Simulation summary

compound	case	functional	remark	distance from O to its nearest bonded Hf neighbour [Å]	longest O–Hf bond [Å]	bond length between surface O and adsorbate Hf [Å]
hydroxylated m-HfO<sub>2</sub>(-111) slab with 2.3 singly coordinated and 2.3 bridge-bonded OH groups per nm² of surface	surface O atom (bonded to 3 Hf, and to Hf of the adsorbate; 0.9 Å below the adsorbate-free surface's top heavy atom) beside the adsorbed product of the step O-H* + O-HfBr3* → (O)2HfBr2* + HBr (earlier: HfBr4 binds at O-H and loses Br as HBr), coverage 0.76 × 10¹⁴ cm⁻²	r²SCAN+rVV10	the product may have lower forms	2.09	2.74	2.13